Calculated properties

With r2SCAN, we obtain for MgAg2SnTe3Se [No. 8] a relative energy taking the Cm atomic ordering with 50% unlike-species pairs as zero of 0.024 meV per atom.

Calculations on Ag2HgGeSeTe3 [No. 40] with PBEsol yield a relative energy taking the Cm atomic ordering with 50% unlike-species pairs as zero of 5.751 meV per atom.

With PBEsol, we obtain for Ag2CdGeSeTe3 [No. 39] (Cm chemical order, 42% hetero-pairs) a relative energy taking the Cm atomic ordering with 50% unlike-species pairs as zero of 0.864 meV per atom.

With optB86b-vdW, we obtain for Li2PbGeS3Se [No. 36] (Cm chemical order, 39% hetero-pairs) (remark: doubtful: it includes the strain energy of another functional's geometry) a relative energy taking the Cm atomic ordering with 50% unlike-species pairs as zero of 0.043 meV per atom.